DFT-r2SCAN gives ordered Sc0.8In0.2N in #156 a calculated band gap E_g of 0.00 eV.

DFT-r2SCAN predicts that the Co-Pd compound Co3Pd5 in #123 has a calculated band gap E_g of 0.00 eV.

DFT-r2SCAN gives SrAu5Al2As in R3m a calculated band gap E_g of 0.00 eV.

DFT-HSE06 predicts that BaReO3 (barium rhenium oxide) in #58 has a calculated band gap E_g of 1.92 eV.

DFT-HSE06 gives MgNi3CoMnO7 in C2/m a calculated band gap E_g of 2.38 eV.

DFT-r2SCAN gives Sc2FeRh4AlB2 in #127 a calculated band gap E_g of 0.00 eV.

r2SCANh predicts that pseudobrookite Ga2TiO5 has a calculated band gap E_g of 4.36 eV.

DD-r2SCANH with spin-orbit coupling predicts that Cs10Rb2TiPb5Sn3S4 in #1 has a calculated band gap E_g of 1.47 eV.

r2SCAN+rVV10 gives Pb3Se4 in I212121 a calculated band gap E_g of 0.00 eV.

GW (G0W0@r2SCAN) predicts that InHf2TaO8 in I-42m (start: r²SCAN) has a calculated band gap E_g of 4.93 eV.

r2SCAN+U gives iron(III) titanate in #12 a calculated band gap E_g of 2.59 eV. In the lab, Fe2TiO5 (Cmcm) shows a band gap of 2.18 eV.

DFT-HSE06 predicts that Nb2V4O9 in P31 has a calculated band gap E_g of 1.05 eV.

DFT-HSE06 predicts that Al6WO12 (aluminum tungsten oxide) in #148 has a calculated band gap E_g of 4.28 eV.

r2SCAN+rVV10 gives GeSb2Se5 in C2/m a calculated band gap E_g of 0.00 eV.

DFT-HSE06 gives K2SeI6 in P21/c a calculated band gap E_g of 1.93 eV.

r2SCAN+rVV10 gives the Nb-In-Sn compound NbIn3Sn in #166 a calculated band gap E_g of 0.00 eV.

DFT-PBEsol predicts that Lu2FeCoC2 (lutetium iron cobalt carbide) in #132 has a calculated band gap E_g of 0.00 eV.

DFT-HSE06 predicts that chalcopyrite NaPN2 has a calculated band gap E_g of 6.16 eV.

DFT-HSE06 predicts that Mg2ZnO3 in Immm has a calculated band gap E_g of 4.76 eV.

r2SCAN+rVV10 predicts that the Cs-In-Ga compound Cs3In5Ga4 in #119 has a calculated band gap E_g of 0.37 eV.

r2SCAN+U predicts that Mn4Fe10O21 (manganese iron oxide) in #15 has a calculated band gap E_g of 0.97 eV.

DFT-r2SCAN predicts that La2Ge2VN5 in #81 has a calculated band gap E_g of 1.41 eV.

DFT-r2SCAN gives Mn3Zn2Ge5 (manganese zinc germanide) in #11 a calculated band gap E_g of 0.00 eV.

DFT-HSE06 predicts that GeSe2S in #14 has a calculated band gap E_g of 2.45 eV.

r2SCAN+rVV10 gives YbSiBr6 in #1 a calculated band gap E_g of 0.00 eV.

DFT-HSE06 gives Sr4Ru2TeO12 in #12 a calculated band gap E_g of 2.67 eV.

r2SCAN+rVV10 gives thallium antimony ditelluride in #166 a calculated band gap E_g of 0.00 eV.

r2SCAN+rVV10 predicts that AgAsSe3 in #4 has a calculated band gap E_g of 0.00 eV.

r2SCAN+U gives LaTi3O6 (lanthanum titanium oxide) in #15 a calculated band gap E_g of 1.19 eV.

DFT-r2SCAN predicts that ordered Sc0.4Ga0.6N in #31 has a calculated band gap E_g of 1.20 eV.

r2SCAN+rVV10 gives Ag2Hg2GeO5 in #5 a calculated band gap E_g of 0.27 eV.

r2SCAN+U+rVV10 gives Pb2TiO3 (lead titanium oxide) in #11 (spin polarization neglected) a calculated band gap E_g of 0.00 eV.